Simulation summary

Q: What does r2SCAN give for Ca2AlSbO6(010) surface in P21/c, #14 (top layer 2 O, then Ca, from the bulk band edges)?
A: The E_vac − E_CBM is 3.05 eV.

Q: What does HSE06 give for migration of the P interstitial in zinc-blende boron monoarsenide (q = -1) (remark: this method missed its lab check)?
A: The 3D migration barrier is 1.72 eV.

Q: What does r2SCAN+rVV10 with HSE06 band edges give for Hg on the Mg site (Hg_{Mg}) in Mg3HgSe4 in P-43m, #215 (in the growth that favours it most) (remark: further charges may be stable)?
A: The formation energy in the +2 charge state with the Fermi level at the valence band maximum is -0.19 eV and the formation energy in the 0 charge state with the Fermi level at the valence band maximum is 0.07 eV.

Q: What does r2SCAN give for Rh2TiAl(001) surface in I4/mmm, #139 (top layer half a layer of TiAl, then 2 Rh)?
A: The scalar surface stress ½ Tr f (positive if tensile) is 0.1 N/m.

Task: estimate the r2SCAN+rVV10 result for RbHgSbSe3(001) surface in P21/c, #14 (top layer Sb, then Se).
Answer: E_surf 0.38 J m-2

Task: estimate the r2SCAN result for electron self-trapping in ZrGe2O6 in C2/c, #15.
Answer: self-trapping energy 0.37 eV, energy level below the conduction band minimum 2.51 eV, strain energy of the distorted lattice 2.14 eV and migration barrier 0.37 eV

Q: What does r2SCAN give for the Zr-Zr pair (Zr_{Y}–Zr_{Y}) in C-type yttrium sesquioxide?
A: The E_rel (lowest found at r = 5.31 Å, q = +2, zero at the nearest pair) is -0.09 eV and the E_rel (lowest found at r = 5.35 Å, q = +2, zero at the nearest pair) is -0.11 eV.

Task: estimate the r2SCAN result for a neutral F vacancy in Rb2LuSi4O10F in P21/m (site 2e at 0.32 0.25 0.75, F-rich).
Answer: defect formation energy 6.86 eV

Task: estimate the r2SCAN+rVV10 with HSE06 band edges result for a Si interstitial (Si_{i}) in chalcopyrite CdSiSb2.
Answer: zero-phonon transition energy for electron capture by the q = +2 defect 0.59 eV, Franck-Condon shift dFC for capture of an electron by a center of charge +2 0.10 eV, ⟨ħω⟩ (e⁻ capture, initial q = +2) 17 meV, lower-bound Huang-Rhys factor for capture of an electron by the defect with charge +2 6.2, classical ΔEb for nonradiative electron capture at charge +2 0.55 eV and peak emission energy Eem for electron capture at charge +2 (if radiative) 0.48 eV

Task: estimate the HSE06 result for La-site Mg (Mg_{La}) in orthorhombic perovskite lanthanum gallium oxide.
Answer: (1+/1−) CTL above the VBM 0.92 eV and (1+/1−) CTL below the CBM 4.50 eV

Q: What does r2SCAN give for the (101) surface of LaNi2In in Pmma (ending in half a plane of Ni over In)?
A: The electron work function is 4.18 eV.

Q: What does DD-RSH-CAM give for Mg-site Li (Li_{Mg}) in MgHgO2 in R-3m, #166 (remark: further charges may be stable)?
A: The (0/1−) CTL above the VBM is 1.75 eV and the (0/1−) CTL below the CBM is 2.55 eV.